DFT results

compound & symmetry & case & theory & result \\
\hline
monoclinic Zr$_5$Ga$_2$C$_3$ & C2/m & - & DFT (LDA) & mean density of states in a window of roughly ±0.4 eV centred on E$_F$ 0.347 states/eV per atom \\
tetragonal HfPd$_5$Al & P4/mmm & Ti incorporated on the Hf sublattice, 12.5% Ti & DFT (PBEsol) & mean density of states in a window of roughly ±0.4 eV centred on E$_F$ 0.218 states/eV per atom \\
Zr2MoRh & P4/mmm & - & vdW-DF3-opt2 & mean density of states in a window of roughly ±0.4 eV centred on E$_F$ 0.838 states/eV per atom \\
PtTe2 & P-3m1 & Nb substituting for Pt, 5.56% Nb & DFT (PBEsol) & mean density of states in a window of roughly ±0.4 eV centred on E$_F$ 0.428 states/eV per atom \\
tetragonal ScZr$_2$Fe & P4mm & Ta incorporated on the Zr sublattice (13-fold site), 1 in 16 & MS-B86bl & mean density of states in a window of roughly ±0.4 eV centred on E$_F$ 0.858 states/eV per atom \\
tetragonal Ti$_5$Se$_4$ & I4/m & - & r2SCAN+SOC & mean density of states in a window of roughly ±0.4 eV centred on E$_F$ 0.744 states/eV per atom \\
cubic Ta$_4$AlS$_8$ & F-43m & - & r2SCAN+SOC & mean density of states in a window of roughly ±0.4 eV centred on E$_F$ 0.394 states/eV per atom \\
AlB2-type yttrium diboride & - & Al incorporated on the B sublattice, 1 in 16 & vdW-DF3-opt1 & mean density of states in a window of roughly ±0.4 eV centred on E$_F$ 0.356 states/eV per atom \\
rock-salt indium monoselenide & Fm-3m & - & HISS & mean density of states in a window of roughly ±0.4 eV centred on E$_F$ 0.377 states/eV per atom \\
Ba4MgAg2 & P63/mmc & neutral Ba vacancy (6-fold site), 42-atom cell & DFT (PBEsol) & mean density of states in a window of roughly ±0.4 eV centred on E$_F$ 0.997 states/eV per atom \\
tetragonal VNi$_6$In & P4/mmm & - & mBEEF & mean density of states in a window of roughly ±0.4 eV centred on E$_F$ 0.656 states/eV per atom \\
orthorhombic Pt$_2$Ni$_3$GeSi$_3$ & Amm2 & - & optB88-vdW & mean density of states in a window of roughly ±0.4 eV centred on E$_F$ 0.378 states/eV per atom \\
cubic Hf$_4$Co$_7$Ge$_6$ & Im-3m & Pt incorporated on the Ge sublattice, 1 in 12 & hybrid DFT (HSE06) & mean density of states in a window of roughly ±0.4 eV centred on E$_F$ 0.195 states/eV per atom \\
monoclinic TiCu$_6$Al$_6$ & C2/m & - & MS1 & mean density of states in a window of roughly ±0.4 eV centred on E$_F$ 0.314 states/eV per atom \\
hexagonal Zr$_2$ZnN & P6$_3$/mmc & neutral vacant Zn site, 32-atom cell & DFT (r2SCAN) & mean density of states in a window of roughly ±0.4 eV centred on E$_F$ 0.503 states/eV per atom \\
tetragonal Ba$_2$Zn & I4/mmm & Ag incorporated on the Zn sublattice, 1 in 9 & DFT (PBEsol) & mean density of states in a window of roughly ±0.4 eV centred on E$_F$ 0.980 states/eV per atom \\
TiMo3N4 & P3m1 & C substituting for N (site 1 of 8), 12.5% C & hybrid DFT (HSE06) & mean density of states in a window of roughly ±0.4 eV centred on E$_F$ 0.307 states/eV per atom \\
monoclinic AlGa$_3$Sn$_4$Te$_4$ & Pm & - & DFT (LDA) & mean density of states in a window of roughly ±0.4 eV centred on E$_F$ 0.166 states/eV per atom \\
cubic La$_6$In$_2$N & Fm-3m & - & DFT (PBEsol) & mean density of states in a window of roughly ±0.4 eV centred on E$_F$ 1.048 states/eV per atom \\
rhombohedral CuInGe$_2$O$_6$ & R3 & Pb incorporated on the Cu sublattice, 1 in 4 & DFT (r2SCAN) & mean density of states in a window of roughly ±0.4 eV centred on E$_F$ 0.079 states/eV per atom \\
1T-tantalum(IV) sulfide & P-3m1 & O incorporated on the S sublattice, 12.5% O & rVV10 & mean density of states in a window of roughly ±0.4 eV centred on E$_F$ 0.493 states/eV per atom \\
Pt2CoNi4Al7 & Pm & - & DFT (PBEsol) & mean density of states in a window of roughly ±0.4 eV centred on E$_F$ 0.451 states/eV per atom; spin polarisation of the electronic states near the Fermi level -2.46 %; largest on-site spin moment 0.384 μ_B; E$_{mix}$ (ref. Pt$_2$Ni$_5$Al$_7$ and Pt$_2$Co$_5$Al$_7$, both P2/m) 3.887 meV/atom \\
cubic Mg$_4$Rh$_7$As$_6$ & Im-3m & - & hybrid DFT (HSE06) & mean density of states in a window of roughly ±0.4 eV centred on E$_F$ 0.254 states/eV per atom \\
tetragonal TiIr$_2$In & P4/mmm & neutral N interstitial defect, 32-atom cell & SOGGA11 & mean density of states in a window of roughly ±0.4 eV centred on E$_F$ 0.425 states/eV per atom \\